Simulation summary

Compound & Space group & Case & Functional & Remark & Result \\
\hline
Ga$_2$AlPSb$_2$ & No. 1 & neutral Al antisite on the Ga site (Al$_{\mathrm{Ga}}$) (site 2 of 4), 36-atom cell, from the pure elements & HSE & doubtful: it includes the strain energy of another functional's geometry & formation energy -0.25 eV \\
cubic Y$_2$O$_3$ & No. 206 & As on the O site (As$_{\mathrm{O}}$), 1 in 24 & HSE & - & lattice constant a 10.68 Å; change in volume per atom 2.663 % \\
Sn3O4 & Pbam & (100) surface, 18.2 Å film & r²SCAN & doubtful: it includes the strain energy of another functional's geometry & surface energy 0.33 J/m2 \\
TiMoCu & No. 129 & (100) surface plane, 6.2 Å film & MACE-MPA-0 (machine-learned potential) & - & surface energy 2.39 J/m2 \\
La2CrAl3 & P63/mmc & (10-10) surface, 9.9 Å film & HSE & - & calculated band gap 0.00 eV \\
ordered TaW$_{0.5}$Mo$_{0.5}$S$_4$ & No. 156 & Cl on the S site (Cl$_{\mathrm{S}}$) (site 6 of 8), 1 in 32 & optB86b-vdW & doubtful: the cells may differ in a second way, such as a distortion that only some of them made, so their differences needn't come from the stated change & density of states within about 0.4 eV of the Fermi level 0.374 states/eV per atom \\
rhombohedral BaBiO$_3$ & - & (11$\bar{2}$0) surface plane, 6.2 Å film & r²SCAN & - & ionization energy 5.44 eV \\
stannite-type Cu$_2$HgSiTe$_4$ & - & (100) surface plane, 15.2 Å film & BEEF-vdW & - & ionization energy 4.96 eV \\
ordered GaP$_{0.625}$As$_{0.375}$ & No. 1 & Ge on the As site (Ge$_{\mathrm{As}}$) (site 3 of 3), 1 in 6 & GGA-PBEsol & doubtful & substitution energy 1.13 eV \\
CrMn$_2$Ni & No. 225 & - & PBEsol+DMFT & - & calculated band gap 0.00 eV \\
GeSi2 & P21/m & - & HSE & - & calculated band gap 1.02 eV \\
MnAlSi & No. 62 & neutral vacancy on the Si sublattice (V$_{\mathrm{Si}}$), 24-atom cell & r²SCAN & - & net spin moment of the cell 4 μB; largest spin moment on one atom 1.736 μB \\